Compound & Space group & Theory & Lattice constant a [Å] & Lattice constant b [Å] & Lattice constant c [Å] & Density [g/cm³] & Mean distance to the nearest neighbour [Å] & Β of the conventional cell [°] \\
\hline
TaNb5As3P3 & Cm & r2SCAN meta-GGA & 12.09 & 3.386 & 10.21 & 7.978 & 2.561 & 106.4 \\